W solute at the Σ11 (332)/[1-10] symmetrical tilt grain boundary of bcc Mo, on a Mo site at a distance of 0.7 Å from the grain boundary plane, 1 solute atom per 0.93 nm² of boundary; r²SCAN (remark: this method missed its lab check); E_seg relative to a substitutional site in bulk Mo (negative if bound) 0.14 eV
fluorine at the coincidence-lattice interface between the (110) face of Mo and the (001) face of TiN, interfacial solute density of one atom per 0.84 nm², 12:10 surface cells in coincidence at 26.2°, TiN side strained by -1.9% and -4.1%; r²SCAN (remark: not checked against measurements; an idealized interface, with no sites tried inside the TiN); impurity segregation energy from substitutional solution in bulk molybdenum, energetically most favourable site (negative if bound) -3.24 eV
F at the Mo/SiO2 coincidence phase boundary, (110) plane of Mo against the O-terminated (0001) plane of α-quartz SiO2, interfacial solute density of one atom per 1.19 nm², 17:6 surface cells in coincidence at 4.7°, SiO2 side strained by -0.9% and -4.3%; r²SCAN (remark: not checked against measurements; an idealized interface, with no sites tried inside the SiO2; the partner has distorted); impurity segregation energy from substitutional solution in bulk molybdenum, energetically most favourable site (negative if bound) -4.66 eV
Si at the coincidence interface of Mo(110) with Ta-terminated WC-type TaN(0001), substituting on the most open Mo site, one solute atom per 1.05 nm², matched at 15:14 surface cells, rotated by 0.4°, TaN strained by 1.4% and -0.7%; r²SCAN (remark: not checked against measurements; an idealized interface, with no sites tried inside the TaN); E_seg relative to a substitutional site in bulk Mo (negative if bound) -0.13 eV